tetragonal Ti4O5 [I4/m, #87] by MACE-MPA-0 (machine-learned potential) => lowest zone-center optical phonon frequency (negative if imaginary) 74.74 cm-1
trigonal Ti3Nb3C4Si2 [P3m1, #156] by PBEsol => electron-phonon resistivity at 300 K 24.5 μΩ·cm
orthorhombic TaTi2MoCo2 [Fmm2, #42] by GAM => atomic volume 14.6 Å^3/atom
Ti3VC2Si2 [P3m1], on the lattice of Ti3VC2Ge2 by HSE06 => near-Fermi-level density of states (DOS, window half-width ≈ 0.2 eV) 0.452 states/eV per atom
hexagonal boron nitride, +0.5% uniaxial deformation along [11-20] by rev-vdW-DF2 => lowest zone-center optical phonon frequency (negative if imaginary) 48.81 cm-1, isotropic average of the lattice thermal conductivity tensor at 300 K 247.7 W m⁻¹ K⁻¹, phonon thermal conductivity κph in the plane normal to c at 300 K 368.3 W m⁻¹ K⁻¹, lattice contribution to the c-axis thermal conductivity at 300 K 6.416 W m⁻¹ K⁻¹, average lattice thermal conductivity of the isotopically pure crystal at 300 K 297.6 W m⁻¹ K⁻¹ [experiment: unstrained BN (h-BN, P63/mmc): thermal conductivity = 602 W/(m K) (in the basal plane, 298 K, trilayer, uncertainty 247); unstrained BN (hexagonal, P63/mmc): thermal conductivity = 60 W/(m K) (ceramic), thermal conductivity = 3 W/(m K) (along c, approximate value)]
monoclinic SnSiGe5C [Cm, #8] by PET-OMAD-S (machine-learned potential) => Hill shear modulus 41.29 GPa, VRH Young's modulus 105.2 GPa, highest phonon frequency at q = 0 for the cell used in the calculation 615.1 cm-1, mixing energy relative to SnSi6C and SnGe6C in the Cm structure 14.98 meV/atom, ν (Hill average) 0.274, empirically estimated Vickers hardness 6.234 GPa
tetragonal Mg2ZnN2 [I4/mmm, #139], -1% uniaxial deformation along [100] by PET-OMAD-S (machine-learned potential) => isotropic average of the lattice thermal conductivity tensor at 300 K 13.96 W m⁻¹ K⁻¹, phonon thermal conductivity κph in the plane normal to c at 300 K 13.82 W m⁻¹ K⁻¹, lattice contribution to the c-axis thermal conductivity at 300 K 14.23 W m⁻¹ K⁻¹, average lattice thermal conductivity of the isotopically pure crystal at 300 K 14.80 W m⁻¹ K⁻¹
tetragonal BaMg2AgZn [I4mm, #107] by r2SCAN+D3(BJ)+SOC => formation enthalpy -0.16 eV per atom
tetragonal Rb2HfIBr5 [I4mm, #107], shear strain of +0.75% between the [110] and [001] directions by PET-OMat-S (machine-learned potential) => strain energy -0.019 meV/atom, shearing stress (τ) 0.033 GPa
TiRh3 [Pm-3m] by r²SCAN => cell length a 3.820 Å, ρ_calc 10.62 g/cc, mean nearest-neighbor separation 2.701 Å, shortest Ti–neighbor distance in the first coordination shell 2.701 Å, first-shell Ti bond distance (max.) 2.701 Å [experiment: a = 3.821 Å (AuCu3 type), density = 10.51 g/cm³]
rhombohedral CdSn2As2 [R-3m, #166] by HSE06 => elastic stiffness c33 73.22 GPa, elastic stiffness c44 13.01 GPa, ν (Hill average) 0.327, polycrystalline longitudinal sound velocity 3.483 km s⁻¹, polycrystalline shear wave velocity 1.764 km s⁻¹, θD from elastic constants 202.4 K
orthorhombic B2NP [Pmc21, #26] by GAM => atomic volume 8.7 Å^3/atom